Simulation summary

As_Ge (site 3 of 3) in trigonal ordered Sn0.25Ge0.375Si0.375 [P3m1] (site fraction 1/12) was studied in r²SCAN+D3(BJ) (remark: doubtful: it includes the strain energy of another functional's geometry), where its substitution energy equals 0.0 eV.